Task: estimate the PBEsol result for Lu2Si2O7 (space group C2/m).
Answer: bulk modulus 154 GPa

Task: estimate the LDA result for a neutral S-on-Zr antisite (site 2 of 2) in ZrS2 (space group C2/m, #12) (36-site supercell, μ_S at the S-rich limit) (remark: doubtful: it includes the strain energy of another functional's geometry).
Answer: formation energy 1.24 eV

Task: estimate the MACE-MPA-0+D3(BJ) (machine-learned potential) result for substitutional C on the Se site (site 1 of 2) in 2H ε-GaSe (1 out of 16).
Answer: substitution energy 4.18 eV

Q: What does optB88-vdW give for the (010) face of Ba2Se3 (space group P-1, #2) (d_slab = 4.9 Å)?
A: The electron affinity is 2.38 eV.